alpha-quartz SiO2 [P3221], (0001) surface, 5.5 Å film by HSE06@PBE -> computed band-gap energy 5.5 eV [measured: bulk SiO2 (hexagonal, P3121): band gap 8.9 eV (direct)]
Li$_{8}$PbO$_{6}$ (octalithium plumbate) [R$\bar{3}$], point defect V$_{\mathrm{Li}}^{×}$ (3-fold site), 30-atom cell, from the pure elements by vdW-DF-cx -> defect formation enthalpy ΔH$_{f}$ 4.3 eV
zincblende SiGe, (110) face, 21.8 Å film, hydrogen-capped by optB86b-vdW -> conduction band minimum below the vacuum level 3.8 eV
ilmenite-type magnesium metastannate, (0001) face, 14.1 Å film by PBEsol -> mean nearest-neighbour distance 2.011 angstrom, film thickness (nucleus to nucleus) 12.28 angstrom, minimum interatomic distance 1.900 angstrom
Al$_{9}$Nb$_{2}$TaTi$_{4}$ [Pmmm] by LDA -> length of lattice vector a 5.549 angstrom, b-axis length 5.552 angstrom, unit-cell edge length c 8.067 angstrom
RbBSe$_{3}$ [P2$_{1}$/c], (001) face, 5.9 Å film by PBEsol -> conduction band minimum below the vacuum level 3.1 eV
B2NP [R3m] by PET-OMat-S (machine-learned potential) -> isotropic shear modulus μ (Hill approximation) 186.4 GPa, E$_{Hill}$ 434.3 GPa, elastic stiffness constant C$_{11}$ 431.1 GPa, elastic stiffness constant C$_{12}$ 83.29 GPa, elastic stiffness constant C$_{13}$ 87.01 GPa, elastic stiffness constant C$_{33}$ 587.5 GPa
Nb$_{6}$AsP$_{5}$ [Imm2], (010) face, 5.0 Å film by r2SCAN (remark: doubtful: it includes the strain energy of another functional's geometry) -> surface energy per unit area 2.9 J m⁻²
Si2N2O [Cmc21], (010) surface, 11.0 Å film by r2SCAN -> computed minimum direct band gap 3.837 eV
face-centered cubic cobalt, point defect Ag$_{\mathrm{Co}}$, 1 in 27 by RPBE -> density of electronic states g(E) within roughly 0.4 eV on either side of the Fermi level 1.080 states/eV per atom, spin polarization near the Fermi level -69.23 %, net magnetic moment of the simulation cell (spin only) 42.39 μ_B, largest atomic spin magnetic moment 1.704 μ_B
KNaCl$_{2}$ [P4/mmm] by PBEsol -> computed band-gap energy 4.7 eV
CuMg$_{3}$Cl$_{8}$ [P2/m] by PBE+D3(BJ) -> net magnetic moment μ 0.1 μB/atom